Simulation summary

crystal	case	method	remark	quadrupole coupling C_Q of ⁷¹Ga [MHz]	field-gradient asymmetry η
amorphous InGaZnO4 of low density (5.53 g/cm³)	Ga atom (with a share of the trapped electrons; neighbours O at 1.87, 1.91, 2.09 and 2.10 Å; nearest metal Zn at 2.50 Å; 1.81 Å from the defect) at an O vacancy (charge 0; the missing O was bonded to 1 Ga and 3 Zn; nearest metals Zn at 1.7 Å, Ga at 1.8 Å, Zn at 2.2 Å, Zn at 3.3 Å and Zn at 3.5 Å)	DFT (r2SCAN)	such values missed their lab check; a learned potential made the glass; the sign means little, as η is near 1	14.4	0.98